First-principles data

Q: What does rev-vdW-DF2 give for the band of the Si-O stretch of OH bonded to Si (mixed with the motion of the slab's own bonds; one mode per cell) at the reacting site after the step Mo(CO)6 → Mo(CO)5* + CO on α-cristobalite SiO2(101) with 4.9 single silanols per nm² (1.6 nm² cell) (remark: not checked against measurements; the product may have lower forms)?
A: The IR intensity per cell with the field normal to the surface is 23 km/mol.

Q: What does DFT (PBEsol) give for the band of the Ge-Si stretch of SiH2 bonded to Cl and Ge (mixed with the motion of the slab's own bonds; one mode per cell) at the reacting site before the step SiH2Cl* → SiH* + HCl(g) (at two bonded surface atoms (Ge-SiH2Cl and Ge-H)) on otherwise H-passivated (110) surface of Si (1.3 nm² surface cell) (remark: not checked against measurements; less sure, as it couples to atoms that were held)?
A: The IR intensity per cell with the field normal to the surface is 0.1 km/mol.

Task: estimate the DFT (PBEsol) result for the band of the symmetric N-H stretch of weakly hydrogen-bonded NH2 bonded to Si (4 modes per cell) at the reacting site after the step N-H* + MoF6 → N-MoF5* + HF on β-Si3N4(0001) with 6.0 NH2 and 6.0 NH per nm² (1.5 nm² cell) (remark: not checked against measurements; the product may have lower forms).
Answer: IR intensity per cell with the field normal to the surface 20 km/mol